Computed values

With r²SCAN+rVV10//rev-vdW-DF2, we obtain for Si2H6 adsorbed on Ir(211) precovered with 12.8 F per nm² (1.09 nm² cell) (remark: the same calculation in rev-vdW-DF2 missed its lab check on clean surfaces; the layer rearranges into a higher form than its reference, and a lower one may exist; a pose with a barely broken bond is lower; an adsorbed state may be short-lived; it may split as it lands) an adsorption energy (negative if bound) of -1.60 eV.

Calculations on Be on Ga's site next to interstitial F in wurtzite GaN in P63mc (charge 0, atom: F with 1 N at 1.54 Å and 1 Be at 1.62 Å, part of the defect) with r²SCAN ΔSCF (remark: such values missed their lab check, which had only other elements) yield a core-level F 1s binding-energy shift (relative to F on N's site at charge +2) of -0.68 eV, an initial-state part of the F 1s shift (relative to F on N's site at charge +2) of -0.45 eV and a final-state (screening) part of the F 1s shift (relative to F on N's site at charge +2) of -0.23 eV.

Calculations on a Ga atom (bonded to 4 O; 2.84 Å from the defect) at an O vacancy holding two H (charge +2; as one H on metal and a hydroxyl; the missing O was bonded to 3 Ga; nearest metals Ga at 1.6 Å, Ga at 2.6 Å, Ga at 3.0 Å, Ga at 3.3 Å and Ga at 3.3 Å) in Ga-Zn-O in the amorphous phase (Ga:Zn at. ratio 5:1) with r2SCAN (remark: such values missed their lab check; a learned potential made the glass) yield a quadrupole coupling C_Q of ⁷¹Ga of -19.3 MHz and a field-gradient asymmetry η of 0.63.

Calculations on the gas-phase oxidative addition NbHCp2 + H2O → NbH2Cp2(OH) with r²SCAN-D4 on a saddle from the learned potential OrbMol-v2 (remark: not checked against measurements; DFT didn't confirm this saddle) yield a transition-state electronic energy relative to the separated reactants (triplet path) of 210.5 kJ/mol.

With r²SCAN+rVV10//rev-vdW-DF2, we obtain for CH3OH(a) → CH2OH(a) + H(a) on the Ru(10-15) surface with a preadsorbed oxygen density of 8.9 atoms/nm² (in-plane cell area 1.35 nm²) (remark: the same calculation in rev-vdW-DF2 missed its lab check on clean surfaces' barriers; the layer rearranges into a higher form than its reference, and a lower one may exist; the search may have missed a lower arrangement of the layer) an activation barrier from the adsorbed reactant of 1.21 eV, a reverse activation barrier from the separately adsorbed products of 0.70 eV and an energy of the transition state less that on the clean surface, both relative to the gas of 0.71 eV.

With ωB97X-D3(BJ), we obtain for the gas-phase ligand exchange Rh(Me-amd)(CO)2 + GeH4 → RhH(CO)2 + GeH3N(C(CH3)(NCH3))(CH3) (Me-amd: N,N'-dimethylacetamidinate) a Rh-H distance (new bond in the first product) of 1.52 Å, a Rh-H Mayer bond order (new bond in the first product) of 0.92, a Hirshfeld charge on the Rh in the first product of 0.08 e, a Ge-N distance (new bond in the second product) of 1.87 Å, a Ge-N Mayer bond order (new bond in the second product) of 1.03 and a Hirshfeld charge on the Ge in the second product of 0.33 e.

With r²SCAN molecular dynamics, we obtain for one impact of a neutral 50 eV Ar atom on Si(111)–CH3 (incident along the normal, on a line that passes 1.03 Å from H 2.3 Å above the top and 1.30 Å from H 2.3 Å above the top, slab at 0 K, at the moment of the greatest force on the projectile) (remark: the slab is thin for this impact; one trajectory, not a mean) a depth of the projectile (below the host's highest atom, negative above it) of 2.64 Å.

With rev-vdW-DF2, we obtain for the SiH3SiHSiH3–H bond-breaking step Si3H8* → SiH3SiHSiH3* + H* on Si-terminated NbSi2(10-12) with 7.8 CH3 nm⁻² preadsorbed (in-plane cell area 1.53 nm²) (remark: this method missed its lab check on clean surfaces' barriers; the surface itself rearranges; the layer rearranges into a higher form than its reference, and a lower one may exist; an adsorbed state may be short-lived; the barrier may be too high, as the path starts above the reactants' lowest state; may include a further rebuilding of the surface) a reverse activation barrier from the separately adsorbed products of 0.94 eV.

With HSE06 on r²SCAN geometries, we obtain for an O atom (bonded to 1 In and 2 Ga; 2.92 Å from the defect) at interstitial H (charge -1; as H on metal; nearest metals In at 1.8 Å, Ga at 2.5 Å, Ga at 2.7 Å, Ga at 2.9 Å and Ga at 3.0 Å) in amorphous In-Ga oxide (In:Ga = 1:5) (remark: such values missed their lab check; a learned potential made the glass; usually not the lowest form at this charge) a quadrupole coupling C_Q of ¹⁷O of 6.81 MHz.

With HSE06 on r²SCAN geometries, we obtain for an O atom (bonded to 3 In at 2.06 to 2.18 Å) in In-Zn-O in the amorphous phase (In:Zn at. ratio 5:1) (defect-free quenched configuration #3) (remark: such values missed their lab check; a learned potential made the glass) a quadrupole coupling C_Q of ¹⁷O of 5.56 MHz.

With RPBE on r²SCAN geometries, we obtain for vanadium hopping between interstitial positions in hafnium diboride (HfB2) in P6/mmm (remark: not checked against measurements) a migration barrier (within the (001) plane) of 1.60 eV, a migration barrier (in all three dimensions) of 1.62 eV, an energy of the true interstitial above the lowest form, where it takes a host atom's site of 0.71 eV and a migration barrier as a true interstitial, never resting on a host atom's site of 0.90 eV.

With PBEsol ΔSCF on r²SCAN+rVV10 geometries, we obtain for an N atom (in C2H8N, which has no bond to the surface; bonded to 2 H and 2 C; donating 2 H bonds to O) of reacted HNMe2 (turned into C2H8N (with H from the slab, with no bond to the surface)) on Al2O3(0001) (α phase, hydroxylated, terminal OH: 5.1 nm⁻², bridging OH: 5.1 nm⁻²) (adsorbed at an areal density of 0.73/nm²) (remark: other products may be lower) a core-level N 1s binding energy (from the vacuum level of the adsorbate-free surface, calibrated to one measured line) of 407.42 eV.

With RPBE on r²SCAN geometries, we obtain for Zr-site Ga in zirconium mononitride (ZrN) in Fm-3m (element-rich limits at μ_i = μ_i(pure element) or where a vacancy formation energy reaches zero, other compounds neglected) (remark: not checked against measurements) a solution energy (Zr-rich, Ga from bulk Ga) of 3.91 eV and a solution energy (N-rich, Ga from bulk Ga) of 1.94 eV.

Calculations on the aqueous-phase reaction of OH⁻ with Si(OH)3-SiH2F (Si cluster model) that breaks the Si-Si bond (3 additional explicit water molecules, 1 M etchant, associative mechanism) with ωB97M-V/SMD//B3LYP-D4 (remark: this method missed its lab check) yield a Gibbs energy of the reactant complex relative to the separated reactants (25 °C) of -19.6 kJ/mol, a Gibbs energy of the first transition state relative to the separated reactants (Si-O forms and H transfer, 25 °C) of 25.4 kJ/mol, a Gibbs energy of the first intermediate relative to the separated reactants (adduct, 25 °C) of 0.2 kJ/mol, a Gibbs energy of the second transition state relative to the separated reactants (Si-Si breaks, 25 °C) of 15.1 kJ/mol, a Gibbs energy of the second intermediate relative to the separated reactants (with the bond broken and a new group on the center, 25 °C) of -32.8 kJ/mol and a Gibbs energy of the third transition state relative to the separated reactants (H transfer, 25 °C) of -27.3 kJ/mol.

Calculations on an O atom (bonded to 1 Ga and 2 Zn at 1.80 to 1.92 Å) in amorphous In-Ga-Zn oxide (In:Ga:Zn = 3:2:1) (defect-free, quenched sample 5) with HSE06 on r²SCAN geometries (remark: such values missed their lab check; a learned potential made the glass) yield a quadrupole coupling C_Q of ¹⁷O of 5.61 MHz.

Calculations on CH3OH(ads) → CH3O(ads) + H(ads) on MeCp-covered Rh(211) (1.7 MeCp/nm²) (in-plane cell area 1.78 nm²) with optB88-vdW//rev-vdW-DF2 (remark: the same calculation in rev-vdW-DF2 missed its lab check on clean surfaces' barriers; the layer has a lower arrangement that the search missed) yield an activation barrier from the adsorbed reactant of 0.64 eV and a reverse activation barrier from the separately adsorbed products of 1.12 eV.

With r2SCAN, we obtain for F-43m AlAs containing 6.8×10²⁰ cm⁻³ of Mg_Al defects (3.12% of Al sites) (periodically doped with neutral impurities, r2SCAN cell parameters from before doping, excluding SOC) (remark: not checked against measurements) a band velocity relative to the undoped band's (corrected for the array's band folding, at the Fermi surface) of 0.95, a spectral weight kept by the unfolded band (at the Fermi surface) of 84 %, a share of the band on Mg (at the Fermi surface) of 1.1 % and a share of the band on the replaced atom before doping (at the Fermi surface) of 0.5 %.

Calculations on the reaction In-O + H2 → In-H + H-O of one molecule with one In-O bond in vitreous InGaZnO4 (at one 2.19 Å bond picked as typical, with the attacked In bonded to 6 O, and the leaving O to 4 In at angles of 108°, 112° and 139° to the bond, with the molecule beside it, before it reacts) with r²SCAN+rVV10 (remark: a learned potential made the glass) yield a Bader charge of the attacked In of 1.94 e, a Bader charge of the leaving O of -1.27 e, a Bader charge of the molecule's attacking H of 0.05 e and a Bader charge of the transferred H of -0.09 e.

With LAK on r²SCAN geometries, we obtain for an O atom (bonded to 3 Ga; 3.94 Å from the defect) at interstitial H (charge -1; as a hydroxyl; nearest metals Ga at 2.4 Å, Ga at 2.5 Å, Ga at 2.6 Å, Ga at 2.8 Å and Zn at 3.0 Å) in amorphous Ga-Zn oxide (Ga:Zn = 2:1) (remark: such values missed their lab check; a learned potential made the glass; metals trap two of the electrons; includes a lasting rearrangement of the glass) a quadrupole coupling C_Q of ¹⁷O of 6.11 MHz.

With RPBE, we obtain for Al at the Σ9 (114)[1-10] symmetric tilt grain boundary in bcc W (one solute atom per 0.85 nm²) (remark: the same calculation in r2SCAN missed its lab check) a segregation energy from a substitutional site in bulk W (negative if bound) (most stable site) of -0.61 eV.

Calculations on an intermediate of the gas-phase ligand exchange Ru(CH2CHCH2)2(cod) + Al(CH3)3 → Ru(CH2CHCH2)(CH3)(cod) + Al(CH2CHCH2)(CH3)2 (singlet, with both the old and the new bonds; cod: 1,5-cyclooctadiene) with PBE0-D3(BJ)//ωB97X-D3(BJ) (remark: not checked against measurements) yield an enthalpy at 298 K relative to the separated reactants of 47.0 kJ/mol.

With r2SCAN, we obtain for an O atom (bonded to 1 In, 1 Ga and 1 Zn; 1.81 Å from the defect) at interstitial H (charge -1; as a hydroxyl; nearest metals Zn at 2.6 Å, In at 2.7 Å, Ga at 2.8 Å, Zn at 2.8 Å and In at 2.8 Å) in amorphous In-Ga-Zn oxide (In:Ga:Zn = 5:1:6) (remark: not checked against measurements; a learned potential made the glass; it may ionize in a larger cell; metals trap two of the electrons, and in HSE06 such forms are almost never as stable as charge +1; without the cell's charged background, about 0.2 eV higher per unit of positive charge; with the core hole its sign may differ) an initial-state O 1s binding-energy shift (relative to its element's mean in the defect-free film) of 0.09 eV and an initial-state O 1s binding-energy shift (relative to the same atom without the defect) of 0.18 eV.

With HSE06 on r²SCAN geometries, we obtain for a Ga atom (bonded to 5 O; 3.75 Å from the defect) at an O vacancy with one H 2.5 Å away (charge -1; as H on metal; the missing O was bonded to 1 Ga and 2 Zn; the metals nearest to the vacant site are Ga at 1.6 Å, Zn at 1.7 Å, Zn at 2.2 Å, Ga at 2.9 Å and Ga at 3.3 Å) in amorphous Ga-Zn oxide (Ga:Zn = 1:1) (remark: such values missed their lab check; a learned potential made the glass; metals trap two of the electrons) a quadrupole coupling C_Q of ⁷¹Ga of -20.7 MHz.

Calculations on the gas-phase abstraction W((CH3)3CN)2(N(CH3)2)2 + OH → W(CH3C(CH2)(CH3)N)((CH3)3CN)(N(CH3)2)2 + H2O with transition-state theory with Eckart tunneling on ωB97M-V//ωB97X-D3(BJ) (remark: not checked against measurements; overstated, as the saddle lies below the reactants) yield a log10 of the rate constant in cm³ molecule⁻¹ s⁻¹ (100 °C, high-pressure limit) of -12.3, a log10 of the rate constant in cm³ molecule⁻¹ s⁻¹ (200 °C, high-pressure limit) of -12.5, a log10 of the rate constant in cm³ molecule⁻¹ s⁻¹ (300 °C, high-pressure limit) of -12.6 and a log10 of the rate constant in cm³ molecule⁻¹ s⁻¹ (400 °C, high-pressure limit) of -12.7.